First-principles data

According to transition-state theory on RPBE//r²SCAN+rVV10, the reaction Ge-H* + GaMe3 → Ge-Me* + GaHMe2 (ligand's swap with surface hydrogen) on H-passivated Ge(100)-(2×1), each dimer atom bonded to one H (1.28 nm² supercell) (remark: not checked against measurements) has a log10 of the reaction rate per free site in s⁻¹ from the gas at 1 Torr and 100 °C of -23.4, a log10 of the reaction rate per free site in s⁻¹ from the gas at 1 Torr and 200 °C of -18.6, a log10 of the reaction rate per free site in s⁻¹ from the gas at 1 Torr and 300 °C of -15.5 and a log10 of the reaction rate per free site in s⁻¹ from the gas at 1 Torr and 400 °C of -13.3.

At the transition-state theory on rev-vdW-DF2//r²SCAN+rVV10 level, the etch step (*O)2SiF2 + H2O(g) → (*O)SiF2(OH) + *OH (H2O breaking the Si-O back bond; once the site has reacted with 1 HF) on amorphous SiO₂ with a free OH density of 1.4 nm⁻² (cleavage of the 1.61 Å bond of the Si initially coordinated by F at 1.58 and 1.58 Å and O at 1.59 and 1.61 Å, cell area 1.45 nm²) (remark: r2SCAN+rVV10 missed its lab check on barriers; one patch of a glass that a learned potential made; one site of one small amorphous model; the surface is metastable, as it has a lower form) shows a log10 of the reaction rate per free site in s⁻¹ from the gas phase at 1 Torr and 25 °C of -9.1, a log10 of the reaction rate per free site in s⁻¹ from the gas phase at 1 Torr and 250 °C of -4.5, a log10 of the reaction rate per free site in s⁻¹ from the gas phase at 1 Torr and 600 °C of -1.9, a log10 of the forward rate constant (s⁻¹) at 25 °C, starting from the adsorbed reactant of -4.9, a log10 of the forward rate constant (s⁻¹) at 250 °C, starting from the adsorbed reactant of 2.3 and a log10 of the forward rate constant (s⁻¹) at 600 °C, starting from the adsorbed reactant of 6.1.